InGaZnO4 (P2/m), vacancy of In, Ga and Zn ordered in rows, charge 0, spin 1/2, on the In site with 6 O at a mean 2.19 Å, about C1 symmetry, nucleus: In with 6 O at 2.08 to 2.41 Å, 2.41 Å from the atom with the most spin
functional: HSE06
remark: the state is in doubt; the isotropic part lacks core polarization
¹¹⁵In isotropic hyperfine constant: -22.2 MHz
axial hyperfine parameter b for indium-115 (with A∥ = a + 2b): -0.55 MHz

bixbyite In2O3 (Ia-3, no. 206), v_In, charge +2, spin 3/2, on the In site with 6 O at a mean 2.19 Å, about C2 symmetry, nucleus: In with 6 O at 2.10 to 2.27 Å, 2.27 Å from the atom with the most spin, mean of 2 alike
functional: HSE06
remark: a lower, rearranged state exists; the state is in doubt; the ground state is unsure; the isotropic part lacks core polarization
¹¹⁵In isotropic hyperfine constant: -30.0 MHz
axial hyperfine parameter b for indium-115 (with A∥ = a + 2b): -0.44 MHz

zinc-blende InP (F-43m, no. 216), v_In, charge -1, spin 1, about C2v symmetry, nucleus: In with 4 P at 2.51 to 2.59 Å, 4.91 Å from the atom with the most spin, mean of 2 alike
functional: r²SCAN on HSE06 geometries
remark: a lower, rearranged state exists; the ground state is unsure; the isotropic part lacks core polarization; in a test radical the isotropic part was over 25% off the all-electron value
¹¹⁵In isotropic hyperfine constant: -14.5 MHz
axial hyperfine parameter b for indium-115 (with A∥ = a + 2b): -0.34 MHz